Simulation summary

compound, symmetry, case, theory, remark, result
B₃N₅Sb₂, I4̄m2, -, PBEsol, -, N(E) within ~0.2 eV of EF 0.143 states/eV per atom
C15 Ni₂Y, -, -, r²SCAN+rVV10, -, N(E) within ~0.2 eV of EF 0.473 states/eV per atom
Mn₄Ta₅W, P4/mmm, -, optB88-vdW, -, N(E) within ~0.2 eV of EF 0.527 states/eV per atom
ordered Sr₀.₅Ca₀.₅CuAs, P3̄m1, -, WC, -, N(E) within ~0.2 eV of EF 0.116 states/eV per atom
Co₂LiZr₂, Immm, -, LDA, "doubtful: the average over energy may be far from the value at the Fermi level itself, and can even change the other way", N(E) within ~0.2 eV of EF 0.749 states/eV per atom
N₄RuTi₂V, P6̄m2, lattice fixed to that of Ti₂ZrRuN₄, r²SCAN+D3(BJ)-ATM, -, N(E) within ~0.2 eV of EF 0.495 states/eV per atom
SnGe2STe2, P-3m1, at 1 GPa, PBEsol, doubtful, N(E) within ~0.2 eV of EF 0.039 states/eV per atom
Au₇Ir, Fm3̄m, -, PBEsol, -, N(E) within ~0.2 eV of EF 0.568 states/eV per atom
CLa₂Mg₂Sb₂, I4/mmm, -, HSE06, -, N(E) within ~0.2 eV of EF 0.081 states/eV per atom; Hill-averaged shear modulus GH 39.46 GPa; E_VRH 96.59 GPa; C11 118.9 GPa; C12 57.00 GPa; C13 20.48 GPa
CuIn₄Ni₂, R3̄m, -, PBEsol, -, N(E) within ~0.2 eV of EF 0.517 states/eV per atom; Hill-averaged shear modulus GH 25.11 GPa; E_VRH 68.96 GPa; C11 118.9 GPa; C12 77.98 GPa; C13 76.99 GPa
CoFePd₆, P4/mmm, "biaxial ε∥ = -1.5%, (001) plane", r²SCAN, -, N(E) within ~0.2 eV of EF 0.694 states/eV per atom; spin polarisation in the vicinity of the Fermi level -50.07 %; maximum site-projected spin moment 3.579 Bohr magnetons; μ_orb of the most magnetic element 0.052 Bohr magnetons; E(ε) − E(0) 4.302 meV/atom; average of the two in-plane principal stresses (tension taken as positive) -3.229 GPa
AuPd, R3̄m, -, WC, -, N(E) within ~0.2 eV of EF 0.728 states/eV per atom; average vF 4.725 10⁵ m/s
Mo₂NbW, Fm3̄m, lattice fixed to that of NbWCr₂, HISS, -, N(E) within ~0.2 eV of EF 0.344 states/eV per atom
Co₃Ni₂PdPt₂, Pmmm, under uniaxial strain of -1.2% in the [001] direction, r²SCAN, -, "N(E) within ~0.2 eV of EF 0.805 states/eV per atom; spin polarisation in the vicinity of the Fermi level -62.50 %; maximum site-projected spin moment 2.126 Bohr magnetons; E(ε) − E(0) 0.898 meV/atom; σ (uniaxial, tension positive) -1.668 GPa"
B2 uranium arsenide, -, -, rVV10, -, N(E) within ~0.2 eV of EF 1.393 states/eV per atom; average vF 1.518 10⁵ m/s; spin polarisation in the vicinity of the Fermi level 80.47 %; Hill-averaged shear modulus GH 28.28 GPa; E_VRH 76.99 GPa; C11 168.2 GPa
Al₂MoTi₃, P3̄m1, -, revTPSS, -, N(E) within ~0.2 eV of EF 0.440 states/eV per atom
AlGePtY, Cmcm, "biaxial ε∥ = -4.5%, (001) plane", r²SCAN, -, N(E) within ~0.2 eV of EF 0.402 states/eV per atom
AlPd₅Zn₄, P4/mmm, -, HSE12+SOC, -, N(E) within ~0.2 eV of EF 0.233 states/eV per atom
ordered Hf₀.₅Ti₀.₅WSi, Amm2, -, PBEsol, -, N(E) within ~0.2 eV of EF 0.569 states/eV per atom
MoSe₄Ti, Cm, -, r²SCAN+D3(BJ), -, N(E) within ~0.2 eV of EF 0.542 states/eV per atom
Co₃Ge₃NiSi, R3, -, HSE06, -, N(E) within ~0.2 eV of EF 0.289 states/eV per atom
ordered LaRh₂Ga₀.₅Al₁.₅, P4̄m2, -, PBEsol, -, N(E) within ~0.2 eV of EF 0.552 states/eV per atom; Hill-averaged shear modulus GH 30.74 GPa; E_VRH 85.14 GPa; C11 172.9 GPa; C12 91.01 GPa; C13 102.4 GPa
Co₃O₆Rb, C2/m, "biaxial ε∥ = -1%, (010) plane", PBEsol, -, N(E) within ~0.2 eV of EF 0.674 states/eV per atom; spin polarisation in the vicinity of the Fermi level -89.78 %; maximum site-projected spin moment 0.541 Bohr magnetons; E(ε) − E(0) 1.575 meV/atom; average of the two in-plane principal stresses (tension taken as positive) -1.586 GPa
Ti2Pd3NiGe3, Amm2, +1.5% biaxial strain in the (001) plane, optB88-vdW, -, N(E) within ~0.2 eV of EF 0.969 states/eV per atom
AlAu₅NiRu, Pmm2, lattice fixed to that of RuNiCu₅Al, LDA, -, N(E) within ~0.2 eV of EF 0.630 states/eV per atom
FeMn₂Ni₂Pt, P4mm, -, PBEsol, -, N(E) within ~0.2 eV of EF 0.744 states/eV per atom; spin polarisation in the vicinity of the Fermi level -42.88 %; maximum site-projected spin moment 3.478 Bohr magnetons; μ_orb of the most magnetic element 0.016 Bohr magnetons
AgIr₂PtW₄, Pmm2, "biaxial ε∥ = -1%, (001) plane", PBEsol, -, N(E) within ~0.2 eV of EF 0.527 states/eV per atom; E(ε) − E(0) 6.448 meV/atom; average of the two in-plane principal stresses (tension taken as positive) -6.828 GPa
Pd3Se2, Cmcm, -, vdW-DF3-opt2, -, N(E) within ~0.2 eV of EF 0.614 states/eV per atom
AuBaPbZn₂, I4mm, -, r²SCAN+rVV10, -, N(E) within ~0.2 eV of EF 0.386 states/eV per atom
Ta (tantalum), Pm3̄n, -, HSE06, -, N(E) within ~0.2 eV of EF 0.334 states/eV per atom
YZr4TiGe4, P4/m, -, rMS-RPBEl, -, N(E) within ~0.2 eV of EF 0.928 states/eV per atom
Y3ScAl4, Im-3m, -, HSE06, -, N(E) within ~0.2 eV of EF 0.232 states/eV per atom